| Compound | Space group | System | Functional | Remark | Result |
|---|---|---|---|---|---|
| GdPd2Ge2 | I4/mmm | (101) surface, ending in Gd over Pd | r2SCAN | - | vacuum work function 2.65 eV |
| Na2O2·8H2O(1 0 -1) slab | C2/c | outermost layer 2 H, subsurface H, from the bulk band edges | r2SCAN+rVV10 | - | EA 0.67 eV |
| Al4V2O9(0001) slab | P-3c1 | outermost layer V, subsurface 3 O, from the bulk band edges | HSE06 | - | E_vac − E_VBM 4.69 eV |
| ordered Cd0.5Zn0.5Te(0 0 1) slab | P-4m2 | outermost layer a half-occupied layer of Cd, subsurface Te, from the bulk band edges | HSE06 | - | E_vac − E_VBM 5.33 eV |
| Sc3SnB | Pm-3m | neutral B vacancy, B-rich | r2SCAN | - | formation energy before geometry optimization 1.48 eV; change in net magnetic moment 0.0 Bohr magnetons |
| Ag3F4(10-10) slab | P63/m | outermost layer Ag, subsurface AgF2 | r2SCAN | - | vacuum work function 5.98 eV |
| Mg2CrRh5B2 | P4/mbm | neutral Rh vacancy (VRh), Wyckoff 8j, x = 0.07, y = 0.22, z = 0.5, rhodium-rich growth | r2SCAN | - | formation energy before geometry optimization 2.69 eV; change in net magnetic moment 0.0 Bohr magnetons |
| PdGeTe4 | P2/m | - | r2SCAN+rVV10 | - | V/N 25.5 Å³/atom |
| Ca2YW2O8(AsO4) | I41/a | (1 1 6) surface plane, outermost layer O, subsurface O, O and O | r2SCAN | - | position of filled surface states above the valence band edge 0.46 eV; azimuthally averaged tensile surface stress 1.6 N/m |
| C22H20CuN4O6 | P-1 | (110) surface, ending in H (out of C2H) over 2 H (out of C2H3), C (out of CH2), H (out of OH2), OH (out of OH2), C, C, H, O, 2 H (out of CH2), C2H (out of C2H3), C2H, 2 C (out of C2H) and CN | r2SCAN+rVV10 | - | outward shift δz of outer H atoms with respect to mid-slab -0.37 Å |
| pyrite-type SnO2 | Pa-3 | C on O's site | HSE06 | further charges may be stable | (+4/+3) defect level above the top of the valence band 2.48 eV; (+4/+3) defect level below the bottom of the conduction band 0.09 eV; (+3/+2) defect level above the top of the valence band 2.52 eV; (+3/+2) defect level below the bottom of the conduction band 0.05 eV; (+2/+1) defect level above the top of the valence band 2.54 eV; (+2/+1) defect level below the bottom of the conduction band 0.02 eV |
| ScMn6Sn6 | P6/mmm | single copper impurity atom | r2SCAN | it replaces Mn | heat of solution ΔH_sol at the solubility limit 0.68 eV; solute misfit volume -1.3 Å³ per solute atom |
| ordered In0.75Al0.25N | Cm | antisite N on the Al sublattice (NAl) | r2SCAN with HSE06 band edges | - | no. of unpaired electrons for defect charge +2 0.00; no. of unpaired electrons for defect charge +1 1; no. of unpaired electrons for defect charge 0 0.00; no. of unpaired electrons for defect charge -2 0.00 |
| 4H-aluminum nitride | P63mc | Ti incorporated on the Al sublattice (TiAl), site 2a: 0 0 0 | r2SCAN with HSE06 band edges | - | free-to-bound emission linewidth at 300 K (hole capture in charge state 0) 0.64 eV |
| CaGe(PO4)2(3 1 1) slab | C2/c | outermost layer O, subsurface a half-occupied layer of O and O, from the bulk band edges | r2SCAN | - | E_vac − E_VBM 8.63 eV |
| LiTl2AsS4 | Fddd | - | r2SCAN+rVV10 | - | calculated electronic band gap of a single layer 2.38 eV; calculated minimum direct band gap of the monolayer 2.47 eV; calculated single-layer band gap including spin-orbit interaction 2.31 eV |
| Ti4CO5 | C2/m | (201) surface, ending in O over Ti and Ti | r2SCAN+U | - | vacuum work function 3.22 eV |
| Li7NbO6(11-23) slab | R3 | outermost layer Li, subsurface 2 Li and, on the other side, outermost layer Li, subsurface Li and Li | r2SCAN | - | mean specific surface energy 0.85 J/m^2; position of filled surface states above the valence band edge 0.33 eV; half the trace of the mean surface stress tensor (tensile positive) 0.5 N/m |
| CuAu-type In0.5Ga0.5P | - | neutral P vacancy (VP), under phosphorus-rich conditions | r2SCAN | - | formation energy 3.14 eV |
| CdSbS2Br(0 0 1) slab | C2/m | outermost layer Br, subsurface Cd, from the bulk band edges | r2SCAN | - | E_vac − E_VBM 6.97 eV |
| Sc4In2O9 | P-3c1 | Mg on In's site | HSE06 | further charges may be stable | (0/-1) defect level above the top of the valence band 0.62 eV; (0/-1) defect level below the bottom of the conduction band 4.80 eV |
| CdInAsS | R3m | neutral S vacancy (VS), under sulfur-rich conditions | r2SCAN+rVV10 | - | formation energy 3.11 eV |
| ZnMo2O4 | Fd-3m | (110) surface, ending in MoO1.5 (out of MoO2) over ZnMoO2, from the bulk band edges | r2SCAN+U | - | EA 2.06 eV |
| Cu2MgSiTeSe3 | Cm | Mg vacancy | r2SCAN with HSE06 band edges | further charges may be stable | no. of unpaired electrons for defect charge -1 1; no. of unpaired electrons for defect charge -2 0.00 |